Computed values

## orthorhombic rhodium monosilicide (RhSi) [Pnma], C atoms dispersed at random in the lattice interstices, 6.0 for every 100 atomic sites of the perfect crystal
PBEsol results
remark: the interstitials may not be on their most stable site; a cell changed shape, which a film might not allow
typical d_NN(C–C): 4.25 Å
typical d_NN(C→Rh): 1.96 Å
typical d_NN(C→Si): 1.87 Å
typical d_NN(Rh–Rh): 2.81 Å
typical d_NN(Rh→Si): 2.37 Å
typical d_NN(Si–Si): 2.68 Å

## aqueous cleavage of the Hf-O bond of Hf(OH)3-OHf(OH)3 (a cluster model of HfO2) by oxalic acid, 3 additional explicit waters, etchant concentration 1 mol/L, via initial coordination of the entering group to the metal
B3LYP-D4/C-PCM results
remark: this method missed its lab check; the metal has fewer neighbors than in many solids, so may react far more easily than its film; the metal may hold too few waters; ωB97M-V's barriers on metals are below measured ones; forms with a further bridge, which can be much lower, were left out
free energy rise between the two structures that determine the ωB97M-V barrier (25 °C): 60.7 kJ/mol

## amorphous Ga-Zn-O with Ga:Zn = 5:1, O atom (bonded to 2 Ga and 1 Zn at 1.81 to 2.02 Å), quenched sample no. 4, free of defects
r²SCAN results
remark: such values missed their lab check; a learned potential made the glass
C_Q (e²qQ/h) of ¹⁷O: 5.30 MHz
asymmetry parameter of the nuclear quadrupole interaction: 0.44

## the reaction TiCpCl* → Ti(Cp)* + Cl* on Si/Ti-terminated Ti5Si3(0001)
optB88-vdW//rev-vdW-DF2 results
remark: this method puts whole depositions too far uphill; the program warned about an electronic state
reaction energy with each species adsorbed separately: -0.65 eV

## amorphous In-Ga-O with In:Ga = 1:2, Ga atom (bonded to 4 O; to 6 O without the defect; 2.44 Å from the defect) at an O vacancy holding one H (charge -1; as H on metal; the missing O was bonded to 3 Ga; nearest metals Ga at 1.9 Å, Ga at 2.1 Å, Ga at 2.4 Å, Ga at 2.7 Å and Ga at 3.4 Å)
r²SCAN results
remark: not checked against measurements; a learned potential made the glass; it may ionize in a larger cell; metals trap two of the electrons, and in HSE06 such forms are almost never as stable as charge +1; without the cell's charged background, about 0.2 eV higher per unit of positive charge; with the core hole its sign may differ
initial-state ΔBE(Ga 1s) vs. the Ga mean in the defect-free film: 0.57 eV
initial-state Ga 1s core-level shift (CLS) from the same atom's binding energy in the pristine structure: 0.50 eV

## amorphous In-Ga-Zn oxide (In:Ga:Zn = 3:2:1), Ga atom (bonded to 5 O; 3.16 Å from the defect) at an O vacancy (charge 0; the missing O was bonded to 1 In, 1 Ga and 2 Zn; nearest metals Ga at 1.7 Å, Zn at 2.0 Å, In at 2.4 Å, Zn at 2.5 Å and Ga at 3.2 Å)
r²SCAN results
remark: such values missed their lab check; a learned potential made the glass; the sign means little, as η is near 1
⁷¹Ga C_Q: 13.4 MHz
asymmetry parameter of the nuclear quadrupole interaction: 0.95

## hydroxylated anatase TiO2(001), with 4.7 terminal OH per nm², recoil ejection of OH from the surface, 1.28 nm² cell, 0 K, initial velocity along the outward normal given to the whole OH unit, which is anchored by 1 O-Ti bond and whose O sits 0.75 Å below the top atom
HSE06 on r2SCAN geometries results
remark: not checked against measurements
neutral OH removal energy at frozen geometry: 4.89 eV

## zinc monoxide (ZnO), nitrogen-sulfur pair (NO–SO), charge +2, spin 1/2, about C1 symmetry, nucleus: N with 1 S at 1.67 Å and 3 Zn at 2.05 to 2.09 Å, part of the defect and with the most spin
DD-PBE0 on HSE06 geometries results
a_iso(¹⁴N): 15.8 MHz
axial part b of the ¹⁴N hyperfine interaction (A∥ = a_iso + 2b): 22.0 MHz
quadrupolar coupling constant C_Q for nitrogen-14: -4.90 MHz
net spin within the atom's Voronoi cell: 0.416 electrons

## Si(100)-(2×1):F with one F per dimer Si atom, one impact of a neutral 5 eV Cl atom, incidence normal to the surface, impact site 0.1 Å from the uppermost Si atom, passing 0.59 Å from F sitting 1.5 Å above the top and 0.10 Å from Si sitting at the top, target at 0 K
RPBE on r2SCAN geometries results
remark: not checked against measurements; one trajectory, not a mean
net reaction energy of the Cl impact, relaxed slab with Cl and all ejecta at rest, against the untouched slab and free projectile: -1.60 eV

## Cl2 adsorbed on hydroxylated monoclinic HfO2(001) with 7.6 × 10¹⁴ bridging OH per cm², molecularly adsorbed at 0.95 per nm²
ωB97M-V//r2SCAN+rVV10 results
remark: not checked against measurements
adsorption energy (negative if bound): -0.36 eV

## amorphous oxide with a metal composition of In:Ga:Zn = 1:3:6, O atom (bonded to 2 Ga and 1 Zn; 2.91 Å from the defect) at an O vacancy holding one H (charge -1; as H on metal; the missing O was bonded to 1 Ga and 3 Zn; nearest metals Zn at 1.5 Å, Ga at 1.7 Å, Zn at 2.0 Å, Zn at 2.3 Å and Ga at 3.5 Å)
HSE06 on r2SCAN geometries results
remark: such values missed their lab check; a learned potential made the glass; metals trap two of the electrons, and in HSE06 such forms are almost never as stable as charge +1
C_Q (e²qQ/h) of ¹⁷O: 6.19 MHz

## β-Si3N4(10-10) with NH2 and NH coverages of 4.5 and 4.5 nm⁻², band of the symmetric N-H stretch of hydrogen-bonded NH2 bonded to Si (one mode per cell) at the reacting site after the step N-H* + SiMe3(NMe2) → N-SiMe3* + HNMe2, simulation cell of 1.3 nm²
r2SCAN+rVV10 results
remark: not checked against measurements; the product may have lower forms
infrared intensity I_⊥ (per cell, field perpendicular to the surface plane): 4.0 km/mol

## the reactant complex of the gas-phase ligand exchange GaF3 + SiCl(CH3)3 → GaClF2 + SiF(CH3)3, singlet
PW6B95-D3(BJ)//ωB97X-D3(BJ) results
remark: not checked against measurements
relative enthalpy ΔH at 298 K (isolated reactants taken as zero): -80.7 kJ/mol

## initially bare W(100), after adsorbing 1.3 F per nm², 0.80 nm² cell
r2SCAN+rVV10 results
remark: r2SCAN+rVV10's magnetism here may be an artefact
mean net atomic charge (Bader) before modification, surface W that gains 1 added F neighbours: -0.11 e
mean net atomic charge (Bader) after modification, surface W with 1 added F neighbors: 0.51 e
initial mean bond distance to back-bonded W neighbours, intact bonds, for surface W that takes up 1 added F: 2.730 Å
final mean length of surviving W–W back bonds at surface W coordinated by 1 added F: 2.781 Å

## a shorted capacitor of polar (Pca21) ZrO2 (001) between Ti-ended TiN(111) electrodes, 8 cation planes thick, rock-salt TiN strained to fit the film, abrupt single-domain model, polarization counted from cubic fluorite, with 1 O removed for each outermost cation at its top interface, at the bottom electrode
LDA on r2SCAN+rVV10 geometries results
remark: the same calculation in r2SCAN+rVV10 missed its lab check; a band edge is near the Fermi level in r2SCAN+rVV10, so carriers may spill into the film; electrons in the film probably pin an interface's barrier; includes any change in the interface's bonding
ferroelectric modulation of the electron barrier height (polarisation away from minus towards the electrode): 0.45 eV

## short-circuited TaC(111)/Ga0.67Sc0.33N(0001)/TaC(111) capacitor with a wurtzite film and Ta-terminated electrodes, single-domain film 8 cation planes thick, atomically sharp contacts, less abundant cation ordered in zigzag chains, rock-salt TaC strained to match the film, interface at the tail of the polarization vector
r2SCAN+rVV10 results
remark: not checked against measurements
areal density of Ga(film)–Ta(electrode) contacts: 21.1 per nm²
shortest contact distance between film Ga and electrode Ta atoms: 3.31 Å
mean contact distance d(Ga_film–Ta_electrode): 3.32 Å

## OH-terminated α-quartz SiO2(0001) with 9.7 OH nm⁻² as geminal silanols, C atom (in a molecule with no bond to the surface; bonded to 3 H and C) of intact adsorbed acetic acid, surface coverage 0.70 nm⁻²
r2SCAN ΔSCF on r2SCAN+rVV10 geometries results
remark: its lab check passed, but had no case like this
binding energy E_b of the carbon 1s level with respect to the vacuum level of the surface without adsorbates (calibrated to one measured line): 291.68 eV

## elementary step Ir(cyclo[CCHCHCHCH])(C2H4)2(ads) → Ir(C2H4)2(ads) + cyclo[CCHCHCHCH](ads) on the Ir(100) surface
harmonic transition-state theory on RPBE//rev-vdW-DF2 results
remark: a bond is so stretched that an adsorbate may be little more than its pieces
log₁₀(k_−1/s⁻¹), reverse step, per site with θ = 1 for each reacting adsorbate, T = 300 °C: 6.4

## gaseous Ru(OH)2F3
ωB97M-V//ωB97X-D3(BJ) results
2S+1 (ground state): 2

## m-zirconium(IV) oxide, carbon-chlorine pair (CO–ClO), defect charge +3, O site with CN = 3, host d(O–Zr) = 2.05–2.16 Å
r²SCAN results
remark: such values missed their lab check
oxygen 1s initial-state core-level shift (CLS) in binding energy with respect to the pristine crystal, for the one atom with the lower value among 2 inequivalent types 2.4 Å from the center of the defect: 0.67 eV
initial-state O 1s core-level shift (CLS, binding-energy scale) from pristine bulk for one atom in the shell 2.4 Å from the defect center, higher in value of the shell's 2 site classes: 2.09 eV
O 1s initial-state CLS (binding-energy scale, perfect-crystal reference) of one atom at a distance of 2.6 Å from the defect centre: 0.68 eV
initial-state O 1s core-level binding energy shift relative to pristine bulk for an atom 2.9 Å from the defect center (3rd highest value among 3 inequivalent site types at that distance): 0.53 eV
initial-state O 1s core-level shift (ΔBE) from pristine bulk for one atom in the shell 2.9 Å from the defect center, ranked 2nd of the shell's 3 site classes by decreasing value: 0.63 eV
initial-state ΔE_B(O 1s), defective minus perfect crystal, for a single atom 2.9 Å from the defect centre (highest signed value of 3 site types there): 1.96 eV

## 3C-carborundum [F-43m], gold-for-silicon substitution (AuSi), 3C polytype, charge 0, spin 3/2, about Td symmetry, nucleus: Si with 4 C at 1.88 to 1.89 Å, 5.34 Å from the atom with the most spin, mean of 12 alike
DD-PBE0 on HSE06 geometries results
remark: the isotropic part lacks core polarization
isotropic part of the ²⁹Si hyperfine tensor: 0.66 MHz
²⁹Si anisotropic hyperfine parameter b (with A∥ = a + 2b): -0.12 MHz

## gallium monoarsenide (GaAs), silicon-hydrogen pair (Si_Ga–H_i), charge +1, spin 1/2, about C3v symmetry, nucleus: Ga with 4 As at 2.44 to 2.46 Å, 6.8 Å from the atom with the most spin, mean of 3 alike
PBEsol on HSE06 geometries results
remark: this charge is never the stable one
net spin within the atom's Voronoi cell: 0.009 electrons

## aqueous cleavage of the Si-O bond of SiF-O at a bridgehead of the cage Si(OSiH2O)3SiH (a cluster model of SiO2) by HF, associative pathway, 3 additional explicit waters, etchant concentration 1 mol/L
ωB97M-V/C-PCM//B3LYP-D4 results
remark: this method missed its lab check; in ωB97M-V/SMD it lies below a neighboring minimum, so is no barrier from that side
G(TS2) − G(separated reactants) for H transfer at 25 °C: 44.3 kJ/mol

## GaN in the NaCl (B1) structure containing 8.33% beryllium and 8.33% hafnium on the metal sites, cell and ions relaxed to zero stress, single Ga40Be4Hf4N48 SQS cell
HSE06 on r2SCAN+rVV10 geometries results
remark: not checked against measurements
valence band offset relative to the wurtzite phase (anion-aligned): 0.05 eV
conduction-band offset relative to the wurtzite phase, aligned at the anions: -0.66 eV

## alpha-aluminum(III) oxide, chlorine-lanthanum pair (ClO–LaAl), ground-state configuration in each charge state
DD-r2SCAN results
remark: not checked against measurements
charge-state +1 relaxation volume, Fermi level pinned to the valence band edge: 28.6 Å^3
ΔV_rel (q = +1, E_F = E_C): 36.6 Å^3
∂E^f/∂ε_biax, (001) plane, tensile ε > 0, q = +1, E_F = VBM: -842 meV/%
minimum ∂E_form/∂ε over orientations, uniaxial tension along [100] with lateral relaxation, charge state +1, Fermi level at E_v: -313 meV/%
maximum strain derivative of the defect formation energy over orientations, uniaxial tension along [100], charge state +1, Fermi level at the VBM: -280 meV/%

## amorphous Ga-Zn-O with Ga:Zn = 2:1, O atom (bonded to 3 Ga at 1.94 to 1.99 Å), quenched sample no. 3, free of defects
HSE06 on r2SCAN geometries results
remark: such values missed their lab check; a learned potential made the glass
C_Q (e²qQ/h) of ¹⁷O: 3.44 MHz

## substrate-free HfO2 film with a thickness of 6 cation layers, cut parallel to the (100) plane of the polar Pca21 crystal, Dy-doped in the outermost cation plane, 2 Hf replaced and 1 O removed per 1×2 cell of 51 Å², no adsorbates, polar axis c
r2SCAN+rVV10 results
remark: not checked against measurements; the doped film is only metastable; the k-mesh can miss a band edge; 4f levels left out
ionization energy of the surface near the dopants: 6.62 eV
ionisation energy of the far face: 7.67 eV
E_EA at the dopant-side face: 2.87 eV
electron affinity χ on the far side of the film: 3.93 eV
calculated bandgap energy (counting any surface states): 3.74 eV

## α-quartz germanium(IV) oxide, nitrogen-for-oxygen substitution (NO), net magnetization 1 μB (q = 0), 0 μB (q = -1)
HISS results
remark: this method missed its lab check
(0/−) charge transition level above the VBM: 4.37 eV
(0/−) charge transition level below the CBM: 2.55 eV

## Si2N2O, recoiling Si atom, sinoite structure, axes c < b < a, bonded to 3 N and 1 O, 200-atom cell at 0 K, kicked along [0.4 -1 0.14], 32° from pointing at a bonded neighbour, on a line that passes 0.5 Å from the Si atom 3.0 Å ahead
r2SCAN molecular dynamics results
maximum kinetic energy of any atom other than the PKA at a recoil energy of 42.8 eV: 9.1 eV
maximum kinetic energy of any atom other than the PKA at a recoil energy of 51.4 eV: 10.3 eV
maximum kinetic energy of any atom other than the PKA at a recoil energy of 56.3 eV: 10.9 eV
maximum kinetic energy of any atom other than the PKA at a recoil energy of 61.6 eV: 11.7 eV

## clean (110) surface of molybdenum, band of the bend of SiH bonded to four Mo (the lower in wavenumber of 2 such; one mode per cell) at the reacting site after the step SiH3* → SiH2* + H* (earlier: SiH4 dissociates at its bond to H), simulation cell of 1.1 nm²
r2SCAN+rVV10 results
remark: such values missed their lab check in r2SCAN+rVV10; the product may have lower forms
harmonic frequency: 464 1/cm
harmonic frequency with H replaced by D: 337 1/cm

## initially bare Si0.5Ge0.5(100), with buckled dimers (p(2×2)), after adsorbing 9.8 H per nm², 1.23 nm² cell
HSE06//r2SCAN+rVV10 results
remark: a rebuilt layer, which a real surface needn't reach; one random arrangement of the alloy; r2SCAN+rVV10 missed its lab check on level shifts
change in vacuum level on surface modification, aligned to the potential in the slab interior: -0.25 eV

## amorphous form of Ga2O3, O atom (neighbours Ga at 1.87 Å (which has 4 O), Ga at 1.93 Å (6 O), Ga at 1.94 Å (3 O); 2.72 Å from the defect) at an O vacancy with one H 3.0 Å away (charge -1; as H on metal; the missing O was bonded to 3 Ga; the metals nearest to the vacant site are Ga at 1.5 Å, Ga at 1.8 Å, Ga at 2.3 Å, Ga at 3.2 Å and Ga at 3.5 Å)
HSE06 on r2SCAN geometries results
remark: such values missed their lab check; a learned potential made the glass; metals trap two of the electrons
C_Q (e²qQ/h) of ¹⁷O: 6.59 MHz
asymmetry parameter of the nuclear quadrupole interaction: 0.29